Calculated properties

DD-PBE0 predicts that AlIn$_2$LuS$_6$ (R3) has a calculated electronic band gap of 2.46 eV.